formula, symmetry, method, result
Eu₂AlH₇, "C2/c, no. 15", DFT (r2SCAN), average QTAIM atomic volume of Eu 19.5 Å³; average QTAIM atomic volume of Al 4.4 Å³; average QTAIM atomic volume of H 9.7 Å³
Zr₄BN₂, "Cmcm, no. 63", DFT (r2SCAN), "real part of the dielectric function at 633 nm 0.11; optical dielectric constant (imaginary part, 633 nm) 15"